DFT-HSE06 predicts that the Ga_Pd defect (site 1 of 4) in keithconnite (Pd20Te7) (1 in 20) has a substitution energy E_sub of -0.20 eV.
DFT-PBEsol gives tetragonal CaNbO8VZr (No. 119) a C44 of 33.98 GPa, a highest Γ-point phonon frequency of the simulation cell of 921.6 1/cm, a CaZrV2O8–CaZrNb2O8 mixing energy (I-4m2 endmembers as reference) of -10.34 meV atom⁻¹, a νH of 0.354, a polycrystalline longitudinal elastic wave velocity vl of 6.958 km/s and an aggregate shear-wave velocity VS of 3.310 km/s.
DFT-PBEsol gives C40 NbSi2 a density of states N(E) averaged over approximately EF ± 0.2 eV of 0.394 states/eV per atom.
PBEsol+D3(BJ) gives orthorhombic Ag3AuMg (1 1 0) (No. 63) (7.9 Å film) a density of states N(E) averaged over approximately EF ± 0.2 eV of 0.311 states/eV per atom.